First-principles data

1. hexagonal Mo3ReS8 (P-6m2), under biaxial strain of -3.6% in the (0001) plane, other dimensions fixed: PBE+D3(BJ) mean density of states in a window of roughly ±0.4 eV centred on EF 0.203 states/eV per atom, E(ε) − E(0) 35.55 meV per atom, mean in-plane stress σ∥ (positive = tensile) -10.18 GPa
2. trigonal ordered TiTa1.5Nb1.5C2 (P3m1), -1.5% [0001] uniaxial strain: LDA (remark: doubtful) mean density of states in a window of roughly ±0.4 eV centred on EF 0.590 states/eV per atom
3. trigonal Cd2HgS2Se (P3m1), under biaxial strain of +1.6% in the (0001) plane: PET-MAD-S 1.6 (machine-learned potential) cell volume per atom 27.2 Å³/atom
4. tetragonal ordered Mg0.5Cd0.5GeP2 (I-4), under biaxial strain of -2.4% in the (001) plane: PET-OMat-S (machine-learned potential) cell volume per atom 22.3 Å³/atom
5. CrNiSiO5 (C2/c): PBE+U length of lattice vector a 7.460 Å, b 7.687 Å, lattice parameter c 7.205 Å, conventional unit cell angle β 121.1 deg
6. delafossite YCuO2 (R-3m), +1% uniaxial strain along [0001]: GGA-PBEsol calculated bandgap energy 2.67 eV; vs experimental value: unstrained YCuO2 (phase not stated): optical gap 3.5 eV
7. tetragonal AgIn2LiSe4 (I-4): GGA-PBEsol min. optical phonon freq. at Γ (imag. as negative) 38.44 cm-1
8. trigonal Te, -1.5% [1-100] uniaxial strain: PBE+D3(BJ) length of lattice vector a 4.266 Å, lattice parameter c 6.000 Å, mass per unit volume 6.658 g/cc, average distance from each atom to its closest neighbor 2.918 Å, minimum first-shell coordination distance d_min of Te 2.918 Å, longest Te bond length in the first coordination shell 2.922 Å; vs experimental value: unstrained Te (hexagonal chains, P3121): density 6.25 g/cm³ (298 K); unstrained Te (hexagonal, P3121): a = 4.457, c = 5.927 Å